Computed values

mercury beryllium chromium fluoride (HgBe2CrF6) (C2/m)
functional: r²SCAN+U
largest local moment: 2.92 Bohr magnetons
magnetisation μ_0M: 0.00 T
energy advantage of parallel spin alignment over the best alternative arrangement: -123.6 meV per magnetic atom

sodium barium indium arsenide (NaBaInAs2) (I-4m2)
functional: HSEsol
magnetic moment per atom: 0.00 μB/atom

Ti-Mn-Co-Sn compound TiMnCo3Sn2 (R3m)
functional: DFT (r2SCAN)
cell volume per atom: 15.1 Å^3/atom

chromium uranium oxide (CrUO6) (P42/m)
functional: r²SCAN+U
cell volume per atom: 17.2 Å^3/atom

lanthanum antimonide (La2Sb) (I4/mmm)
functional: r²SCAN+rVV10
density: 6.81 g/cc
ΔE vs. competing phases: -36 meV per atom
cohesive energy of the solid: 4.84 eV atom⁻¹
density of states at the Fermi level: 0.91 per eV per atom
observed: density 6.87 g/cm³ (298 K, X-ray density)

Fe2GeO5 (Cc)
functional: r²SCAN+U
largest local moment: 3.97 Bohr magnetons
magnetisation μ_0M: 0.00 T
energy advantage of parallel spin alignment over the best alternative arrangement: -126 meV per magnetic atom

Cu3PSeS3 (Pmn21)
functional: DD-r²SCANH with spin-orbit coupling
difference between the lowest direct and fundamental band gaps (E_dir − E_g) in DD-r2SCANH: 0.08 eV

Hf-Zr compound HfZr2 (P6/mmm)
functional: DFT (r2SCAN)
density: 8.82 g/cc
ΔE vs. competing phases: -30 meV per atom
cohesive energy of the solid: 5.94 eV atom⁻¹
density of states at the Fermi level: 0.67 per eV per atom

Li2NiN (P6/mmm)
functional: DFT (r2SCAN)
ΔE_f: -0.39 eV atom⁻¹

sodium platinum hydride (Na2PtH6) (Fm-3m)
functional: DFT (r2SCAN)
density: 4.28 g/cc
ΔE vs. competing phases: -87 meV per atom
cohesive energy of the solid: 2.86 eV atom⁻¹

Cd(OH)Cl·H2O (Cm)
functional: r²SCAN+rVV10
magnetic moment per atom: 0.00 μB/atom

Ni3Gd2B3C2 (P4/nmm)
functional: DFT (r2SCAN)
cell volume per atom: 11.4 Å^3/atom

calcium iridium arsenide (CaIr2As2) (P4/nmm)
functional: r²SCAN+rVV10
density: 10.70 g/cc
cohesive energy of the solid: 5.36 eV atom⁻¹
density of states at the Fermi level: 0.343 per eV per atom

Ge2Si2BiAs5 (P-3m1)
functional: r²SCAN+rVV10
ΔE_f: -0.01 eV atom⁻¹

thulium iron germanide (TmFe4Ge2) (P42/mnm)
functional: DFT (r2SCAN)
cell volume per atom: 14.9 Å^3/atom

KScS2O8 (P-3)
functional: DFT (r2SCAN)
magnetic moment per atom: 0.00 μB/atom